transition-state theory on r²SCAN+rVV10 (no better than guessing on published processes) gives the initial uptake of bis(ethylcyclopentadienyl)ruthenium after the inhibitor (dimethylamino)trimethylsilane (100 Pa; a full layer wherever it stays) on TiN(111), with a full layer of O in the places of the next N, and H on one O in three versus methylated amorphous SiO2 (a model of SiOCH), with 2.8 Si-CH3 and 1.4 OH per nm² (precursor partial pressure 10 Pa) (remark: this method missed its lab check on sticking probabilities; first steps on ideal surfaces, not a film's selectivity; one patch of a glass that a learned potential made; the limits are for a further step that takes 1 s or no time; the slab may have a lower form; this approach missed its lab check on selectivity; uptake on oxidised TiN is rough) a lower limit of the base-10 logarithm of the rate of uptake on oxidised TiN relative to that on SiOCH at 150 °C of 12.3 and an upper estimate of the log10 relative uptake rate, surface-oxidized TiN versus SiOCH, at 150 °C of 28.9.

binary-encounter-Bethe (BEB) theory on Hartree-Fock orbitals with an ωB97M-V threshold gives gaseous IrMe(CO)3 (name: tricarbonyl(methyl)iridium) (remark: not checked against measurements; Hartree-Fock's electronic state may differ from DFT's) a Maxwellian electron-impact ionization rate coefficient at T$_{e}$ = 2 eV of 4.7e-16 m³/s, a Maxwellian electron-impact ionization rate coefficient at T$_{e}$ = 3 eV of 3.3e-15 m³/s, a Maxwellian electron-impact ionization rate coefficient at T$_{e}$ = 5 eV of 2e-14 m³/s and a Maxwellian electron-impact ionization rate coefficient at T$_{e}$ = 10 eV of 1e-13 m³/s.

ωB97M-V/SMD//B3LYP-D4 gives the third intermediate in the aqueous cleavage of the Si-O bond of Si(OSiH3)2(OH)-OH (a cluster model of SiO2) by HF with H3O⁺ (3 further explicit waters, etchant at 1 mol/L, its parts already together, associative path; at this point: adduct) a Wiberg bond index of the Si–O bond to the leaving group of 0.58, an IAO net charge q(Si) of the central atom of 1.94 e, a q$_{IAO}$(leaving O) of -0.74 e and a Si-F WBO (newly formed bond) of 0.53.

rev-vdW-DF2 predicts that CH3C(O)O adsorbed on Mo(111) has a shortest O–Mo bond length between adsorbate and surface of 2.13 Å, a largest C-H bond length inside the adsorbate of 1.10 Å, a d(C–C) in the adsorbate of 1.50 Å and a largest C-O bond length inside the adsorbate of 1.30 Å.

ωB97M-V//r²SCAN+rVV10 predicts that the reaction Zr(CH3)2* + 2 F* → Zr vacancy + ZrF2(CH3)2(g) at a top Zr atom (originally bonded to 6 F) on β-ZrF4(-111) (1.80 nm² cell) (remark: not checked against measurements) has an energy change on desorption of the etch product of 2.13 eV.

B2GP-PLYP-D3(BJ)//ωB97X-D3(BJ) predicts that the gas-phase ion-pair formation e⁻ + HfF4(C2H4) → HfF4⁻ + C2H4⁺ + e⁻ (remark: not checked against measurements) has a 0 K thermochemical threshold energy of 10.25 eV.

HSE06 ΔSCF on r²SCAN geometries gives a N vacancy defect in AlN (charge +1, atom: N with 4 Al at 1.86 to 1.92 Å, 3.1 Å from the defect) (remark: such values missed their lab check) a N 1s XPS chemical shift relative to the defect-free host of 0.58 eV.

ωB97M-V//ωB97X-D3(BJ) predicts that electron-impact ionization of [InCl$_{3}$]2(g) with fragmentation (ion: InCl$_{3}$⁺, neutral: InCl$_{3}$, outgoing electrons: 2) (remark: not checked against measurements) has a 0 K thermochemical threshold energy of 12.32 eV.

DFT-r2SCAN predicts that wurtzite AlN with Zn on 8.33% of the cation sites and Ti on 8.33% of the cation sites ((0001) film at +2% biaxial strain, one quasi-random Al40Zn4Ti4N48 cell, single domain) (remark: not checked against measurements) has a piezoelectric stress coefficient e$_{33}$ of 2.17 C/m2, a piezoelectric stress coefficient e$_{31}$ of -0.43 C/m2, a piezoelectric stress coefficient e$_{15}$ of -0.12 C/m2 and a thin-film piezoelectric stress constant e31,f (clamped) of -1.29 C/m2.

rev-vdW-DF2 with spin-orbit coupling predicts that a 3-layer stack of InSe in AbbA CaaC AbbA stacking (stacking listed bottom to top, anions in uppercase, symmetric dual-gate doping, electronic temperature 300 K, fixed atomic positions) (remark: not checked against measurements; rough if the carriers fill a light pocket) has a Fermi level (VBM set to zero) when doped with 3×10¹³ holes per square centimetre of 12 meV, a Fermi level (VBM set to zero) when doped with 1×10¹³ holes per square centimetre of 48 meV, a Fermi level (VBM set to zero) when doped with 0.3×10¹³ holes per square centimetre of 81 meV, a Fermi energy measured from the conduction band edge at a sheet electron density of 0.3×10¹³ cm⁻² of 67 meV, a Fermi energy measured from the conduction band edge at a sheet electron density of 1×10¹³ cm⁻² of 146 meV and a Fermi energy measured from the conduction band edge at a sheet electron density of 3×10¹³ cm⁻² of 407 meV.

RPBE predicts that Ir(111) with a single Ir adatom (remark: the same calculation in r2SCAN+rVV10 missed its lab check on metal adatoms) has an adsorption energy relative to the free atom (negative = bound) of -4.722 eV.

ωB97M-V//ωB97X-D3(BJ) gives the gas-phase dissociation SiH(NHMe)⁻ → SiH + NHMe⁻ (remark: not checked against measurements; more diffuse functions might bind the anion more; the ion is at best metastable) a reaction energy for dissociation at 0 K of 3.85 eV.

scalar-relativistic PBE0 predicts that an isolated neutral F–Fe atom pair (lowest-energy state found, classical scattering from the repulsive branch, as a function of c.m. collision energy) (remark: not checked against measurements) has a diffusion cross-section Q⁽¹⁾ at E = 100 eV of 2.19 Å², a diffusion cross-section Q⁽¹⁾ at E = 300 eV of 1.24 Å², a diffusion cross-section Q⁽¹⁾ at E = 1000 eV of 0.619 Å² and a diffusion cross-section Q⁽¹⁾ at E = 3000 eV of 0.277 Å².

DFT-HSE06 predicts that substitutional F at the O site in amorphous InGaZnO$_{4}$ (O site originally coordinated by Ga (1.83 Å) and three In (2.11, 2.18 and 2.27 Å)) (remark: a learned potential made the glass; not checked against measurements; one site in one model; includes a lasting rearrangement of the glass) has a transition level (+/−) below E$_{c}$ of -0.84 eV.

rev-vdW-DF2 predicts that Ga_Se in free-standing monolayer 2H-MoSe$_{2}$ (remark: not checked against measurements) has a q = 0 formation energy w.r.t. solid Ga and solid Se of 3.09 eV.

DFT-r2SCAN gives the junction with 2 monolayers of bcc W(110) between two fcc Rh(111) electrodes (stack listed bottom to top, 6:5:6 surface unit cells, maximum strain 2.6%, twist between close-packed rows of successive crystals 19° then 19°, leads aligned) (remark: an idealized interface) an interlayer spacing at the W/top Rh interface of 2.25 Å and a minimum W–Rh distance between the W and the top Rh of 2.44 Å.

transition-state theory on rev-vdW-DF2//r²SCAN+rVV10 gives the reaction Si2H6(g) → SiH3* + SiH3* (dissociative adsorption) at the two atoms of one dimer (bare Si and bare Si) on H-terminated Si(001)-(2×1) apart from the reaction site, with one subsurface Ge atom directly below the reaction site (2.36 nm² surface cell) (remark: r2SCAN+rVV10 missed its lab check on barriers) a log10 of the reaction rate per free site in s⁻¹ from the gas at 1 Torr and 400 °C of 0.9, a log10 of the reaction rate per free site in s⁻¹ from the gas at 1 Torr and 600 °C of 1.1, a log10 of the reaction rate per free site in s⁻¹ from the gas at 1 Torr and 800 °C of 1.3, a log10 of the reaction rate per free site in s⁻¹ from the gas at 1 Torr and 1000 °C of 1.4, a log10 k (s⁻¹) for barrier crossing from the adsorbed state, 400 °C of 9.0 and a log10 k (s⁻¹) for barrier crossing from the adsorbed state, 600 °C of 9.8.

r²SCAN-D4//PBE0-D3(BJ) gives the gas-phase reaction ReCp(CO)2(SMe2) → ReCp(CO)2 + Me2S (remark: not checked against measurements) a BDE_298 of 208.6 kJ/mol.

rev-vdW-DF2 predicts that F in place of one Ir atom 3.5 Å below the Si-terminated IrSi(011) surface (axes b < a < c, F relaxes off the site) has a vertical position of F above the clean surface's outermost atoms of -3.82 Å, a F displacement from the ideal lattice site of 1.35 Å, a shortest d(F–Si) of 1.77 Å, a shortest d(F–Ir) of 2.18 Å, a Bader charge on F of -0.85 e and a maximum atomic displacement d$_{max}$ in the host of 0.66 Å.

ωB97M-V//ωB97X-D3(BJ) gives dissociative electron attachment to gas-phase GeCl$_{3}$(NCO) producing GeCl$_{3}$⁻ and NCO (remark: not checked against measurements) a 0 K thermochemical threshold energy of -0.02 eV.

LAK on r²SCAN geometries predicts that an O atom (bonded to 3 In and 1 Zn; 3.20 Å from the defect) at interstitial H (charge -1; as H on metal; nearest metals Ga at 1.7 Å, In at 1.9 Å, In at 3.0 Å, Ga at 3.0 Å and In at 3.2 Å) in amorphous In-Ga-Zn oxide (In:Ga:Zn = 2:1:2) (remark: such values missed their lab check; a learned potential made the glass; usually not the lowest form at this charge) has an oxygen-17 quadrupolar coupling C_Q of 1.73 MHz.

PBE0-D3(BJ)//ωB97X-D3(BJ) predicts that the gas-phase dissociative electron attachment e⁻ + SiCl2(NMe2)2 → SiCl(NMe2)2 + Cl⁻ (remark: not checked against measurements) has a 0 K thermochemical threshold energy of 1.29 eV.

HSE06 on r²SCAN geometries gives a Ga atom (bonded to 4 O; 3.28 Å from the defect) at an O vacancy holding two H (charge +2; as one H on metal and a hydroxyl; the missing O was bonded to 3 In; nearest metals In at 1.8 Å, In at 2.3 Å, In at 2.3 Å, In at 3.2 Å and In at 3.6 Å) in amorphous In-Ga-Zn oxide (In:Ga:Zn = 10:1:1) (remark: such values missed their lab check; a learned potential made the glass) a C_Q (e²qQ/h) of ⁷¹Ga of -10.0 MHz.

rev-vdW-DF2//r²SCAN+rVV10 gives the reaction O-H* + MoO2Br2 → O-MoO2Br* + HBr at a full inhibitor layer of bis(dimethylamino)dimethylsilane (bound by SiMe2(NMe2)2 + H* → SiC4H12N* + C2H7N; 2.1 per nm²), less one molecule per cell, on amorphous SiO2 with 4.1 OH per nm² (1.45 nm² cell) (remark: not checked against measurements; a higher saddle may lie on the way; an unconfirmed saddle; one patch of a glass that a learned potential made; the reference layer relaxed to a lower form; the slab has a lower form) a ΔE‡ relative to the separated reactants of 0.14 eV, a reaction barrier from the adsorbed state of 0.75 eV and a ΔE$_{TS}$, inhibited minus uninhibited surface, each at its best site of -0.01 eV.

scalar-relativistic r²SCAN predicts that an isolated neutral Cl–Pb atom pair (lowest-energy state found, μ > 0 for Pb(δ+) polarity) has a net electric dipole at a pair distance of 0.3 Å of 0.54 D, a net electric dipole at a pair distance of 0.35 Å of 1.30 D, a net electric dipole at a pair distance of 0.4 Å of 4.29 D, a net electric dipole at a pair distance of 0.45 Å of 2.66 D, a net electric dipole at a pair distance of 0.5 Å of -0.58 D and a net electric dipole at a pair distance of 0.6 Å of -3.35 D.

PBE0-D3(BJ)//ωB97X-D3(BJ) predicts that the gas-phase ion-pair formation e⁻ + ZnMeEt → ZnEt⁺ + CH3⁻ + e⁻ (remark: not checked against measurements) has a 0 K thermochemical threshold energy of 10.03 eV.

r²SCAN+rVV10 predicts that one triplet O2 molecule in amorphous hydrogenated silicon nitride (SiN:H) with 20 atomic percent hydrogen (simulation cell Si$_{44}$N$_{62}$H$_{26}$) (most favorable site in one cell, center to nearest glass atom 2.2 Å before insertion, shortest contact after insertion 2.39 Å for O–H, no thermal motion) (remark: the glass is a bond-switching model; the search can miss sites where the gas takes an electron or reacts) has a guest harm. vib. freq. (highest, glass fixed) of 1590 cm⁻¹, a 2nd highest harmonic eigenfrequency of the guest with the glass immobilised of 170 cm⁻¹, a guest harm. vib. freq. (3rd highest, glass fixed) of 150 cm⁻¹, a 4th highest harmonic frequency of the guest (host atoms fixed) of 130 cm⁻¹, a 5th highest harmonic frequency of the guest (host atoms fixed) of 100 cm⁻¹ and a 6th highest harmonic frequency of the guest (host atoms fixed) of 50 cm⁻¹.

rev-vdW-DF2 gives Zn in place of one Rh atom 5.2 Å below the Rh(110) surface (remark: this method missed its lab check on pure metals) a ΔE$_{sub}$ (Zn from Zn(s), Rh to Rh(s)) of -0.47 eV.

ωB97M-V//ωB97X-D3(BJ) gives the gas-phase dissociative ionization e⁻ + Rh(hfac) → Rh⁺ + hfac + 2 e⁻ (hfac: hexafluoroacetylacetonato) (remark: not checked against measurements; a ground state's spin is unsure; an atom's spin-orbit lowering may be too small) a 0 K thermochemical threshold energy of 10.97 eV.

PBE0-D3(BJ)/SMD//B3LYP-D4 gives Si–Ge bond oxidation in Si(GeH$_{3}$)$_{2}$(OH)-GeH$_{3}$ (SiGe cluster model) by aqueous H$_{2}$O$_{2}$ (extra explicit H2O: 3, etchant: 1 mol/L, reaction type: multistep oxidation) (remark: this method missed its lab check; the change with temperature is unreliable; ωB97M-V's barriers for Ge and SiGe are far above those from measured etch rates) a decadic logarithm of the Eyring–Polanyi rate per bond in s⁻¹ at 80 °C with etchant at 1 mol dm⁻³ of -0.6.

r²SCAN+rVV10 gives tetrakis(dimethylamido)hafnium adsorbed on a full inhibitor layer of 1,2,4-triazole (bound by triazole → C2H3N3*; 3.8 per nm²), less one molecule per cell, on bare Ru(0001) (1.57 nm² cell) (remark: it binds more strongly between the inhibitors) a shortest distance from the molecule's H to the surface's Ru of 2.79 Å, a height of the precursor's Hf relative to the undisturbed layer's topmost non-H atom of 3.0 Å and a net charge of the adsorbed molecule by Bader charge analysis of -0.01 e.

r²SCAN+rVV10 predicts that the reaction O(surface) + 1/2 S2(g) → S(surface) + 1/2 O2(g) on previously adsorbate-free noncrystalline HfO$_{2}$ surface in which 10.0 oxygen atoms per nm² have been exchanged for sulfur (1.20 nm² surface cell) (remark: not checked against measurements; a rebuilt layer, which a real surface needn't reach; one patch of a glass that a learned potential made; the slab may be too thin) has a coverage-averaged reaction energy, 0 → this coverage of 2.20 eV.